Simulation summary

HSE06 on r2SCAN geometries predicts that an In atom (with a share of the trapped electrons; neighbours O at 2.08, 2.11, 2.50 and 2.56 Å; nearest metal In at 2.97 Å; 1.64 Å from the defect) at an O vacancy (charge 0; the missing O was bonded to 4 In; nearest metals In at 1.6 Å, In at 2.2 Å, In at 2.2 Å, In at 2.6 Å and In at 3.6 Å) in amorphous In-Ga oxide (In:Ga = 2:1) (remark: such values missed their lab check, which had only other elements; a learned potential made the glass) has a ¹¹⁵In NMR quadrupolar coupling parameter C_Q of 412 MHz and an EFG asymmetry parameter η of 0.36.

LAK on r2SCAN geometries predicts that an In atom (bonded to 5 O; 3.74 Å from the defect) at interstitial H (charge -1; as H on metal; nearest metals Ga at 1.6 Å, Zn at 2.4 Å, Ga at 2.8 Å, Zn at 2.9 Å and Ga at 3.0 Å) in amorphous oxide with a metal composition of In:Ga:Zn = 1:4:1 (remark: such values missed their lab check, which had only other elements; a learned potential made the glass; usually not the lowest form at this charge) has a ¹¹⁵In NMR quadrupolar coupling parameter C_Q of -266 MHz.

HSE06 on r2SCAN geometries predicts that an In atom (bonded to 5 O; to 6 O without the defect; 3.36 Å from the defect) at an O vacancy (charge 0; the missing O was bonded to 1 In and 2 Ga; nearest metals Ga at 1.4 Å, Ga at 1.5 Å, In at 3.3 Å, In at 3.4 Å and Ga at 3.5 Å) in amorphous oxide with a metal composition of In:Ga:Zn = 1:2:1 (remark: such values missed their lab check, which had only other elements; a learned potential made the glass; includes a lasting rearrangement of the glass) has a ¹¹⁵In NMR quadrupolar coupling parameter C_Q of -320 MHz.

LAK on r2SCAN geometries predicts that an In atom (bonded to 4 O; to 5 O without the defect; 2.29 Å from the defect) at an O vacancy holding one H (charge +1; as H on metal; the missing O was bonded to 3 In and 1 Zn; nearest metals In at 1.9 Å, In at 2.3 Å, In at 2.3 Å, Zn at 2.7 Å and In at 3.3 Å) in non-crystalline In-Zn oxide of metal composition In:Zn = 2:1 (remark: such values missed their lab check, which had only other elements; a learned potential made the glass) has a ¹¹⁵In NMR quadrupolar coupling parameter C_Q of 185 MHz.